compound  space group  system  measured  theory  result
NbNS4  P-1, no. 2  -  -  r²SCAN+rVV10  calculated minimum direct energy gap 1.16 eV
spinel CaY2S4  -  -  CaY2S4 (Yb3S4 type, Pnma): density 3.48 g/cm³ (low-temperature modification, X-ray)  r²SCAN  D_calc 3.04 g/cm^3; energy relative to competing phases 43 meV/atom; cohesive energy of the solid 5.54 eV atom⁻¹
RbCrCl3  I4/mcm, no. 140  -  -  r²SCAN+U  D_calc 3.18 g/cm^3
ZnNiO2  P4/mmm  -  -  r²SCAN+U  calculated minimum direct energy gap 2.04 eV
Cs3CuZrS4  P2_1, no. 4  -  -  r²SCAN  enthalpy of formation -1.44 eV atom⁻¹
Ti2SeBr4  Imm2, no. 44  -  -  r²SCAN+U+rVV10  mean atomic volume 26.2 Å^3/atom
ZrNiSi  Pnma  -  -  r²SCAN  D_calc 6.64 g/cm^3; energy relative to competing phases -36 meV/atom; cohesive energy of the solid 5.94 eV atom⁻¹; total density of states (TDOS) at E_F 0.16 per eV per atom
CsCuMg2Se3  P42/mmc  -  -  HSE06  calculated minimum direct energy gap 1.75 eV; D_calc 4.19 g/cm^3; energy relative to competing phases 92 meV/atom
Bi2AlO4Br  P4/nbm, no. 125  -  -  r²SCAN+rVV10  mean atomic volume 15.9 Å^3/atom
ordered Hf0.7Ti0.3O2  P-1, no. 2  -  -  HSE06  mean atomic volume 11.2 Å^3/atom
B-type promethium(III) oxide  -  gap: HSE06, wavelength: 589, thickness: 500  -  an independent-particle absorption spectrum (PBE, shifted to HSE06's gap)  Abbe number 39.7
tetragonal Na2ZnSnS4  -  -  -  r²SCAN, static, by perturbation theory  powder d_eff in the static limit 10.73 pm/V; maximum static SHG coefficient for parallel polarizations 14.66 pm/V
BaCu2ThTe4  C2/m, no. 12  -  -  DD-r²SCANH with spin-orbit coupling  DD-r2SCANH minimum direct gap minus fundamental gap 0.27 eV
KTl2CrCl6  R-3, no. 148  -  -  r²SCAN  mean atomic volume 28.6 Å^3/atom
spinel Lu2MgSe4  -  -  -  HSE06  calculated minimum direct energy gap 2.27 eV
Gd2In  P6_3/mmc, no. 194  -  -  r²SCAN  maximum local magnetic moment 7.53 μ_B; magnetic polarization J 2.06 T; unsigned degree of spin polarisation at E_F 39 %; energy by which FM order is favored over the best competing order 5 meV per magnetic atom